Calculated properties

- cubic Fe₃Mo (space group Fm3̄m): SevenNet-0 (machine-learned potential) bulk modulus 200 GPa
- monoclinic In₃GaS₄ (space group Pm): PBE+D3(BJ) bulk modulus 31 GPa